rVV10 run on rhombohedral HfTeHI in R3m, two-dimensional (2D) nanosheet, 2-layer-thick film finished: average electron effective mass = 1.23 m0
HSEsol run on rhombohedral HfZn3Ga3 in R-3m finished: elastic constant C33 = 166.2 GPa, elastic constant C44 = 40.22 GPa, Poisson's ratio (Hill) = 0.249, longitudinal wave velocity of the polycrystalline aggregate = 4.530 km/s, transverse sound velocity vt of the polycrystalline aggregate = 2.617 km/s, Debye temperature ΘD from the average sound velocity = 332.7 K
HSE run on ScGeSb3Te7 in P3m1, neutral Te vacancy (site 7 of 7), 36-atom cell (remark: doubtful) finished: total spin moment per cell = 0.500 μ_B, largest single-site spin moment (m_max) = 0.088 μ_B
HSE run on orthorhombic CaHfS3 in Pnma, (100) surface, 3.5 Å slab finished: ionization potential = 5.7 eV
r2SCAN+D3(BJ) run on Hf4SnS3Se7 in P3m1 finished: heat of formation = -1.4 eV/atom
r²SCAN run on tetragonal La12In3Al in P4/mmm, Ca replacing La (CaLa) (site 3 of 5), site fraction 1/24 finished: near-Fermi-level density of states (DOS, window half-width ≈ 0.4 eV) = 1.142 states/eV per atom
HSE run on TaW6, (10-10) thin film, ~10 Å slab cut parallel to the {541} planes of the cubic parent structure finished: computed band gap Eg = 0.0 eV
r²SCAN run on ZnTe in P6422, (11-20) surface, 11.4 Å film finished: conduction band minimum below the vacuum level = 4.3 eV; vs experimental value: ZnTe (zincblende, F-43m): electron affinity = 3.53 eV (300 K)
SevenNet-l3i5 (machine-learned potential) run on monoclinic La2FeMoCu2Al10 in C2 finished: mean atomic volume = 18 Å^3/atom
GGA-PBEsol run on rhombohedral V3CoGaSe8 in R3m finished: near-Fermi-level density of states (DOS, window half-width ≈ 0.4 eV) = 0.561 states/eV per atom, spin polarization P close to the Fermi level = -18.45 %, largest single-site spin moment (m_max) = 0.609 μ_B
r2SCAN+rVV10 run on tetragonal Rb2CdSnTe4 in I-42m, neutral missing Cd atom (VCd), 32-atom supercell, elemental reference states finished: ΔEf = 3.1 eV
r²SCAN run on Mg4Pt5Al in P4/mmm, Zn substituting for Al, 1 in 4 finished: lattice parameter a = 2.940 Å, cell parameter along the c axis = 17.61 Å, average of the 12 shortest interatomic distances from the doping site = 2.731 Å, relative change in volume per atom = -0.256 %
GGA-PBEsol run on Hf2NiAg3 in P4mm (remark: without LO-TO splitting) finished: highest-frequency Γ mode without LO–TO splitting = 186 cm-1
r2SCAN+SOC run on Ge3P4 in P-43m, B substituting for Ge, 1 in 24 finished: ΔE_sub = 0.8 eV
r²SCAN run on tetragonal Y5Ir2Sb in I4/mcm, La replacing Y (LaY) (3-fold site), 10% La-doped finished: near-Fermi-level density of states (DOS, window half-width ≈ 0.4 eV) = 0.812 states/eV per atom
HSE run on Sc4PdZnAl2 in R-3m, neutral Zn vacancy, 32-atom cell, from the pure elements (remark: doubtful: it includes the strain energy of another functional's geometry) finished: ΔEf = 1.7 eV
TM run on monoclinic Bi2Te2Se in P21/m, (010) surface, 10.8 Å slab (remark: doubtful: it includes the strain energy of another functional's geometry) finished: specific surface energy = 0.4 J m⁻²
GGA-PBEsol run on tetragonal Mg2AgGaS4 in I-42m, (100) surface, 8.5 Å slab finished: computed band gap Eg = 1.6 eV
r²SCAN run on Sc10In3Te3 in P-62m, neutral Sc-on-In antisite, 32-atom cell finished: near-Fermi-level density of states (DOS, window half-width ≈ 0.4 eV) = 0.871 states/eV per atom
r²SCAN run on NiAg2Cu4 in R3m finished: heat of formation = 0.1 eV/atom
GGA-PBEsol run on tetragonal TaCo4Ga3 in I4/mmm, (100) surface, 8.2 Å slab finished: electron work function = 4.8 eV
HSE run on beta-Ni2P2O7 (remark: not the ground state) finished: computed band gap Eg = 5.0 eV
r²SCAN run on La2Pt2GaGe5 in Amm2 finished: computed band gap Eg = 0.0 eV
r²SCAN run on Tl2WBr6 in I4/m finished: mean atomic volume = 31 Å^3/atom